Formula & Symmetry & Case & Functional & Remark & Result \\
\hline
Ge2Si3 & Imma, no. 74 & (010)-plane biaxial strain: -2% & DFT (r2SCAN) & doubtful: the gap is so narrow that the bands may be inverted & directionally averaged hole effective mass (harmonic mean) 0.175 m0 \\
Rb2NaCoH6 & P-3m1, no. 164 & [0001], [1-100] shear strain component = +2.4% & HSE06+BSE & - & median optical excitation energy 6.945 eV \\